DFT results

Task: estimate the PET-OMAD-S (machine-learned potential) result for rhombohedral In2Ga2AlSb5 in R3m.
Answer: formation energy from the elements -0.09 eV atom⁻¹

Q: What does rVV10 give for Mg2VI6 in P-31m?
A: The formation energy from the elements is -1.20 eV atom⁻¹.

Task: estimate the RPA@r²SCAN result for CsNa2As in Fm-3m.
Answer: formation energy from the elements -0.44 eV atom⁻¹

Task: estimate the OFR2 result for tetragonal HfScAg8 in P4/m.
Answer: formation energy from the elements -0.12 eV atom⁻¹

Task: estimate the DFT-PBEsol result for tetragonal LaRuSn3 in I4mm.
Answer: formation energy from the elements -0.52 eV atom⁻¹

Q: What does PET-OMat-S (machine-learned potential) give for trigonal Ni2Ga2Si in P-3m1?
A: The formation energy from the elements is -0.38 eV atom⁻¹.

Q: What does PET-MAD-S 1.6 (machine-learned potential) give for GaAl4As4Sb in I-4m2?
A: The formation energy from the elements is -0.49 eV atom⁻¹.

Task: estimate the DFT-PBEsol result for hexagonal CaRh3SnGe in P-6m2.
Answer: formation energy from the elements -0.61 eV atom⁻¹

Q: What does MS1 give for orthorhombic Ca2AlNO2 in Cmc2_1?
A: The formation energy from the elements is -2.35 eV atom⁻¹.

Task: estimate the DFT (LDA) result for orthorhombic CdGePAs in I2_12_12_1.
Answer: formation energy from the elements -0.07 eV atom⁻¹

Task: estimate the PET-MAD-S 1.6 (machine-learned potential) result for cubic Cs2SrCaBr6 in Fm-3m.
Answer: formation energy from the elements -2.38 eV atom⁻¹

Task: estimate the DFT-PBEsol result for monoclinic BaPAs in P2_1/m.
Answer: formation energy from the elements -0.77 eV atom⁻¹